DFT results

1. rutile germanium dioxide, (001) face, 10.2 Å film: HSE06@PBE electron affinity (EA) 6.30 eV
2. chalcopyrite copper gallium sulfide, lead-on-copper substitution (PbCu), 1 in 8: PBEsol (remark: doubtful) substitution energy E$_{sub}$ 2.67 eV
3. cubic AgSe in F-43m, cubic, neutral selenium on the silver site (SeAg), 32-atom cell: PBE DOS within ~0.4 eV of E$_F$ 0.779 states/eV per atom
4. orthorhombic BiTaTe$_4$ in Pmn2$_1$, orthorhombic, (100) face, 3.9 Å film: PBEsol nearest-neighbor distance averaged over all atoms 2.668 Å, slab thickness between the outermost nuclei 2.950 Å, minimum interatomic distance 2.604 Å
5. rhombohedral Ru$_5$GeSi$_4$ in R-3m, rhombohedral, aluminum-on-silicon substitution (AlSi) (8-fold site), 25% Al: r²SCAN DOS within ~0.4 eV of E$_F$ 0.181 states/eV per atom
6. cubic Cs$_2$LiInBr$_6$ in Fm-3m, cubic, neutral missing cesium atom (VCs), 30-atom cell, from the pure elements: PBE E$_f$ 4.86 eV
7. monoclinic HfTaSe$_2$Te$_2$ in Pm, monoclinic, bromine-on-selenium substitution (BrSe) (next to 2 Hf and 1 Ta), 1 in 8: PBE+D3(BJ) substitution energy E$_{sub}$ -0.06 eV
8. A15 Nb3Sn in Pm-3n: PET-OMat-S (machine-learned potential) largest normal-mode wavenumber at the simulation cell's Brillouin-zone center 189.8 cm^-1
9. aluminum nitride (AlN), (10-10) face, 8.1 Å film: LDA ionisation energy 5.85 eV; vs experiment: AlN (P63mc): ionisation energy = 9.5 eV (air-exposed epitaxial film, unchanged after sputter and anneal, synchrotron ARUPS)
10. rock-salt indium nitride, silicon-on-nitrogen substitution (SiN), 1 in 16: PBEsol (remark: doubtful: the moment doesn't fit the electron count, so bands are partly filled on this k-mesh) total magnetic moment per cell 0.778 μB, maximum site-projected spin moment 0.089 μB
11. hexagonal LuAl$_3$ in P6$_3$/mmc, hexagonal: r²SCAN+rVV10 (remark: doubtful: it includes the strain energy of another functional's geometry) formation energy from the elements -0.43 eV atom⁻¹
12. cadmium telluride (CdTe), (110) face, 4.6 Å film: PBE computed direct band gap 2.002 eV; vs experiment: bulk CdTe (zinc blende, F-43m): band gap = 1.5 eV
13. monoclinic nickel monoaluminide (NiAl) in C2/m, monoclinic, (100) face, 10.7 Å film: PBEsol computed E$_{gap}$ 0.00 eV; vs experiment: bulk NiAl (CsCl structure, Pm-3m): band gap = 0 eV (metallic, no gap)
14. rhombohedral Li$_2$NbAsO$_6$ in R3, rhombohedral: PBEsol unit-cell edge length a 5.050 Å, c lattice constant 13.97 Å
15. rhombohedral Hf$_4$N$_3$ in R3m, rhombohedral: PBEsol (remark: doubtful: the average over energy may be far from the value at the Fermi level itself, and can even change the other way) DOS within ~0.4 eV of E$_F$ 0.420 states/eV per atom
16. monoclinic TaVO$_5$ in P2$_1$/m, monoclinic, (010) face, 5.6 Å film: r²SCAN electron affinity (EA) 4.80 eV